When Fe2CoPd in P4/mmm is calculated with GGA-PBE, the lowest zone-center optical phonon frequency (negative if imaginary) is 112.5 cm⁻¹.
We ran GGA-PBE on YScInN3 in Imm2 and found that its lowest zone-center optical phonon frequency (negative if imaginary) is 112.9 cm⁻¹.
When Ta2MoSi6 in C222 is calculated with PET-MAD-S 1.6 (machine-learned potential), the lowest zone-center optical phonon frequency (negative if imaginary) is 131.3 cm⁻¹.
When FeSbO4 in I4_1md is calculated with CHGNet 0.3.0 (machine-learned potential), the lowest zone-center optical phonon frequency (negative if imaginary) is 106.7 cm⁻¹.
We ran GGA-PBE on WMoGe2Si2 in Cmmm and found that its lowest zone-center optical phonon frequency (negative if imaginary) is 153.9 cm⁻¹.
We ran GGA-PBE on Cd2AsCl in P3m1 and found that its lowest zone-center optical phonon frequency (negative if imaginary) is 28.23 cm⁻¹.
We ran SevenNet-0 (machine-learned potential) on MgIn2Sb in Cm and found that its lowest zone-center optical phonon frequency (negative if imaginary) is 42.63 cm⁻¹.
We ran GGA-PBEsol on RuNiGaAl in P4mm and found that its lowest zone-center optical phonon frequency (negative if imaginary) is 150.7 cm⁻¹.
When In2SeS in R3m is calculated with PBE+D3(BJ), the lowest zone-center optical phonon frequency (negative if imaginary) is 41.58 cm⁻¹.
We ran GGA-PBEsol on CoAl7 in P2/m and found that its lowest zone-center optical phonon frequency (negative if imaginary) is 38.90 cm⁻¹.
When Ge3C in P3m1 is calculated with PET-OMat-S (machine-learned potential), the lowest zone-center optical phonon frequency (negative if imaginary) is 76.19 cm⁻¹.
When AgCu2Sn in Pmn2_1 is calculated with GGA-PBEsol, the lowest zone-center optical phonon frequency (negative if imaginary) is 63.74 cm⁻¹.
We ran GGA-PBEsol on Sc3InAlN5 in Cm and found that its lowest zone-center optical phonon frequency (negative if imaginary) is 46.62 cm⁻¹.
When Nb2WVO8 in Cmm2 is calculated with GGA-PBEsol (remark: not the ground state), the lowest zone-center optical phonon frequency (negative if imaginary) is 133.3 cm⁻¹.
We ran GGA-PBE on NiZnInSb in P3m1 and found that its lowest zone-center optical phonon frequency (negative if imaginary) is 109.0 cm⁻¹.
We ran DFT-LDA on Pt2GeSi in Pmc2_1 and found that its lowest zone-center optical phonon frequency (negative if imaginary) is 12.64 cm⁻¹.
When CdSnP2 in R3m is calculated with GGA-PBEsol, the lowest zone-center optical phonon frequency (negative if imaginary) is 48.43 cm⁻¹.
When ZrTi4N5 in I4/mmm is calculated with PET-MAD-S 1.6 (machine-learned potential), the lowest zone-center optical phonon frequency (negative if imaginary) is 118.6 cm⁻¹.
When Pt3NiS4 in Pmmm is calculated with SevenNet-0 (machine-learned potential), the lowest zone-center optical phonon frequency (negative if imaginary) is 44.15 cm⁻¹.
We ran GGA-PBE on Ga4AlSb5 in R3m and found that its lowest zone-center optical phonon frequency (negative if imaginary) is 31.18 cm⁻¹.
When CoAgAl in P3m1 is calculated with MACE-MPA-0 (machine-learned potential), the lowest zone-center optical phonon frequency (negative if imaginary) is 71.40 cm⁻¹.
When TaWMoSi6 in Fmm2 is calculated with PET-MAD-S 1.6 (machine-learned potential), the lowest zone-center optical phonon frequency (negative if imaginary) is 138.8 cm⁻¹.
We ran PBE+D3(BJ) on TiGePTe2 in R3m and found that its lowest zone-center optical phonon frequency (negative if imaginary) is 53.42 cm⁻¹.
When Co2AlPb2 in P-3m1 is calculated with DFT-LDA, the lowest zone-center optical phonon frequency (negative if imaginary) is 65.08 cm⁻¹.